A neutral Te-on-Y antisite (5-fold site) in Y8CTe3S3 [R-3m] (30-atom cell, from the pure elements) was studied in DFT-LDA (remark: doubtful: it includes the strain energy of another functional's geometry), where its formation energy equals 1.74 eV. A neutral Pt-on-Cu antisite (Pt(Cu)) in PtCu₂Al [P4/mmm, tetragonal] (32-atom cell, from the pure elements) was studied in r2SCAN meta-GGA, where its formation energy equals -0.89 eV. A neutral Sc-on-Y antisite (Sc(Y)) in YScPd [P31m, trigonal] (27-atom cell, from the pure elements) was studied in HSE06 hybrid DFT (remark: doubtful: it includes the strain energy of another functional's geometry), where its formation energy equals 0.12 eV. A neutral Te-site vacancy (V(Te)) (site 3 of 3) in MgCd₂Te₃ [P2₁, monoclinic] (24-atom cell, from the pure elements) was studied in DFT-LDA (remark: doubtful: it includes the strain energy of another functional's geometry), where its formation energy equals 3.05 eV. A neutral Ge-on-Zn antisite (5-fold site) in Sr2PtZn3Ge4 [P-4m2] (30-atom cell, from the pure elements) was studied in HSE06 hybrid DFT (remark: doubtful: it includes the strain energy of another functional's geometry), where its formation energy equals 0.40 eV. Within r2SCAN meta-GGA, a neutral O vacancy (site 3 of 8) in Mg3Zn5O8 [R3m] (48-atom cell, from the pure elements) is found to have a formation energy of 6.66 eV. A neutral Br-on-I antisite (Br(I)) in Ag₄Br₃I [I4̄2m, tetragonal] (32-atom cell, from the pure elements) was studied in r2SCAN+D3(BJ) (remark: doubtful: it includes the strain energy of another functional's geometry), where its formation energy equals -0.08 eV. Within DFT (PBEsol), a neutral Ta-site vacancy (V(Ta)) in Ta₆GaSb [Pm3̄, cubic] (32-atom cell, from the pure elements) is found to have a formation energy of 2.13 eV. Within optPBE-vdW, a neutral Ti-site vacancy (V(Ti)) in Ti₃ZnN [P6₃/mmc, hexagonal] (30-atom cell, from the pure elements) (remark: doubtful: it includes the strain energy of another functional's geometry) is found to have a formation energy of 2.98 eV. A neutral Sb-site vacancy (V(Sb)) in In₅Ga₃P₆Sb₂ [Fmm2, orthorhombic] (32-atom cell, from the pure elements) was studied in DFT (PBEsol) (remark: doubtful), where its formation energy equals 2.54 eV. Within HSE06 hybrid DFT, a neutral Sb-on-Rh antisite (Sb(Rh)) in VRhSb [F4̄3m, cubic] (24-atom cell, from the pure elements) (remark: doubtful: it includes the strain energy of another functional's geometry) is found to have a formation energy of 2.21 eV. Within DFT (PBEsol), a neutral Pd vacancy in PtPdSi2 [P21/m] (32-atom cell, from the pure elements) is found to have a formation energy of 1.84 eV. Within HSE06 hybrid DFT, a neutral Al-on-La antisite (site 1 of 5) in La14YAl [P4/mmm] (32-atom cell, from the pure elements) (remark: doubtful: it includes the strain energy of another functional's geometry) is found to have a formation energy of -0.65 eV. Within HSE06 hybrid DFT, a neutral Sc-on-Bi antisite (Sc(Bi)) in Ba₄ScBi₃O₁₂ [Im3̄m, cubic] (40-atom cell, from the pure elements) (remark: doubtful: it includes the strain energy of another functional's geometry) is found to have a formation energy of -7.42 eV. A neutral O interstitial (Oᵢ) in SrPb₃Ti₄O₁₂ [Amm2, orthorhombic] (40-atom cell, from the pure elements) was studied in optB88-vdW (remark: doubtful: it includes the strain energy of another functional's geometry), where its formation energy equals 1.29 eV. A neutral Ca vacancy in Ca2RhAl3 [P63/mmc] (36-atom cell, from the pure elements) was studied in r2SCAN+D3(BJ)-ATM+SOC, where its formation energy equals 2.43 eV. A neutral Rb vacancy in Rb3NbSeTe3 [R3m] (32-atom cell, from the pure elements) was studied in AM05 (remark: doubtful: it includes the strain energy of another functional's geometry), where its formation energy equals 2.72 eV. Within r2SCAN+SOC, a neutral Au-site vacancy (V(Au)) in AuCuIn₄ [P4/mmm, tetragonal] (24-atom cell, from the pure elements) is found to have a formation energy of 1.35 eV. A neutral Ti-site vacancy (V(Ti)) (site 4 of 5) in Ti₁₂NiAl₃ [P4/mmm, tetragonal] (32-atom cell, from the pure elements) was studied in HSE06 hybrid DFT (remark: doubtful: it includes the strain energy of another functional's geometry), where its formation energy equals 1.52 eV. A neutral Sn-site vacancy (V(Sn)) in Y₂SnC [R3̄m, rhombohedral] (28-atom cell, from the pure elements) was studied in DFT-LDA (remark: doubtful: it includes the strain energy of another functional's geometry), where its formation energy equals 1.92 eV. A neutral K interstitial (Kᵢ) in KTlAu₂Te₂ [P3̄m1, trigonal] (24-atom cell, from the pure elements) was studied in mBEEF (remark: doubtful: it includes the strain energy of another functional's geometry), where its formation energy equals 0.53 eV. Within r2SCAN+SOC, a neutral Nb-site vacancy (V(Nb)) in MgNbPt₂ [P4/mmm, tetragonal] (32-atom cell, from the pure elements) (remark: doubtful: it includes the strain energy of another functional's geometry) is found to have a formation energy of 2.69 eV. A neutral Ag-on-Zn antisite (Ag(Zn)) (14-fold site) in AgCu₂Zn₃ [P4/mmm, tetragonal] (24-atom cell, from the pure elements) was studied in SevenNet-0 (machine-learned potential), where its formation energy equals 0.35 eV. A neutral Co-on-Fe antisite (Co(Fe)) (14-fold site) in Fe₃Co₄Pt [I4/mmm, tetragonal] (32-atom cell, from the pure elements) was studied in HSE06 hybrid DFT (remark: doubtful: it includes the strain energy of another functional's geometry), where its formation energy equals 0.33 eV. Within DFT (PBEsol), a neutral H interstitial in RhCo3Al4 [P4/mmm] (32-atom cell, from the pure elements) (remark: doubtful) is found to have a formation energy of 0.58 eV. Within r2SCAN meta-GGA, a neutral Pt-site vacancy (V(Pt)) in PtAgF₆ [R3̄, rhombohedral] (32-atom cell, from the pure elements) is found to have a formation energy of 6.39 eV. A neutral Mn-on-Ni antisite (site 2 of 2) in MnNi3 [I4/mmm] (32-atom cell, Mn-rich) was studied in DFT (PBEsol) (remark: not the ground state; doubtful), where its formation energy equals -0.44 eV. Within r2SCAN meta-GGA, a neutral Sn interstitial in Sn5Ge10Si [P3m1] (48-atom cell, from the pure elements) (remark: doubtful: it includes the strain energy of another functional's geometry) is found to have a formation energy of 2.46 eV. Within HSE06 hybrid DFT, a neutral Ga-site vacancy (V(Ga)) in Ag₄GaSn [C2/m, monoclinic] (24-atom cell, from the pure elements) (remark: doubtful: it includes the strain energy of another functional's geometry) is found to have a formation energy of 0.84 eV. A neutral Co-on-Al antisite (Co(Al)) (next to 6 Al, 3 Co and 3 Cu) in IrCoCu₂Al₆ [P3m1, trigonal] (40-atom cell, from the pure elements) was studied in DFT (PBEsol), where its formation energy equals 1.79 eV. Within HSE06 hybrid DFT, a neutral Se interstitial in MgCd2Zn2Se5 [R3m] (40-atom cell, from the pure elements) (remark: doubtful: it includes the strain energy of another functional's geometry) is found to have a formation energy of 1.64 eV. A neutral Al-site vacancy (V(Al)) (site 1 of 2) in HgAl₂SeTe₃ [P1, triclinic] (35-atom cell, from the pure elements) was studied in r2SCAN meta-GGA, where its formation energy equals 3.04 eV.